{"compound": "cubic Si", "space_group": "#227", "system": "substitutional Ru on the Si site at the 30° Shockley partial dislocation, Burgers vector 1/6⟨112⟩, line along ⟨110⟩, glide plane (111), core structure: glide set, with its core atoms paired along the line, one defect per 15.4 Å of line", "method": "dielectric-dependent r2SCAN hybrid on r2SCAN geometries", "remark": "the same calculation in r2SCAN missed its lab check", "defect–dislocation interaction energy at defect charge q = 0, with attraction counted as positive [eV]": 0.10}
{"compound": "SiC", "space_group": "F-43m", "system": "Mg on Si's site at the perfect screw dislocation, Burgers vector 1/2⟨110⟩, line along ⟨110⟩, core structure: glide set, reconstructed with a double period, one defect per 12.3 Å of line", "method": "HSE06 on r2SCAN geometries", "remark": "the same calculation in r2SCAN missed its lab check in Si", "defect–dislocation binding energy at EF = EV + 0.49 eV, positive for attraction [eV]": 2.31, "defect–dislocation binding energy at EF = EV + 2.23 eV, positive for attraction [eV]": 1.27}